Within PBEsol ΔSCF on r²SCAN+rVV10 geometries, a C atom (in a molecule with no bond to the surface; bonded to 3 H and N; one of 6 alike) of intact adsorbed ZrCp(NMe2)3 on (101) surface of α-cristobalite SiO2 bearing 2.4 trimethylsiloxy and 2.4 OH groups per square nanometer (coverage 0.61 per nm²) (remark: not checked against measurements; one of several forms of this termination) is found to have a core-level C 1s binding-energy shift (relative to C bonded to 3 H and N in gaseous ZrCp(NMe2)3) of -0.87 eV.